Simulation summary

Task: estimate the EV93 result for LaAu₂Ag₂(100) surface (space group I4/mmm) (4.0 Å slab).
Answer: E_vac − E_F 3.46 eV

Task: estimate the r2SCAN meta-GGA result for Ptᵢ⁰ in SrScPt₂Zn (space group I4̄m2) (25 atoms per supercell).
Answer: maximum displacement of a host atom from its unrelaxed position 0.797 Å

Q: What does r2SCAN meta-GGA give for Ca substituting for Nb in NbRh3 (space group Pm-3m) (25% Ca)?
A: The density of states N(E) averaged over approximately E_F ± 0.4 eV is 0.783 states/eV per atom.

Task: estimate the r2SCAN meta-GGA result for Ge_Ta (next to 3 N and 3 O) in gamma-TaNO (substitution level 1/12).
Answer: M_tot per cell 1 μ_B and largest local magnetic moment (spin contribution) 0.545 μ_B

Task: estimate the BLYP result for Al_Ga⁰ (site 2 of 3) in In₂Ga₃Al₃N₈ (space group Cm) (32-atom cell, chemical potentials of the pure elements) (remark: doubtful: it includes the strain energy of another functional's geometry).
Answer: energy of formation -2.60 eV

Q: What does HSEsol give for NiCu(100) surface (space group Pnma) (3.5 Å slab)?
A: The calculated bandgap is 0.00 eV.

Q: What does rVV10 give for a sheet of HfZrVS6 (space group R3) (1 layer)?
A: The cleavage energy E_cl is 0.41 J/m^2.

Q: What does r2SCAN meta-GGA give for TaV₅W₆(001) surface (space group Immm) (19.6 Å slab)?
A: The specific surface energy is 3.19 J/m^2.

Task: estimate the DFT (PBEsol) result for Sn_Mg (next to 4 Mg and 4 Zr) in Mg₂ZrRh (space group F4̄3m) (substitution level 1/16).
Answer: substitutional energy -1.08 eV

Q: What does r2SCAN meta-GGA give for V_Zn⁰ (site 1 of 5) in ordered Cd₀.₃₇₅Zn₀.₆₂₅Se (space group Pmm2) (32-atom cell, chemical potentials of the pure elements)?
A: The energy of formation is 3.85 eV.

Task: estimate the AM05 result for Zr_Rh⁰ in ZrRhAs (space group F4̄3m) (24 atoms per supercell) (remark: doubtful: the moment doesn't fit the electron count, so bands are partly filled on this k-mesh).
Answer: M_tot per cell 2.36 μ_B and largest local magnetic moment (spin contribution) 0.427 μ_B

Q: What does rev-vdW-DF2 give for a freestanding sheet of ordered Hf₀.₂₅Zr₀.₇₅S₂ (space group R3̄m) (2-layer slab)?
A: The CBM depth below vacuum is 5.59 eV.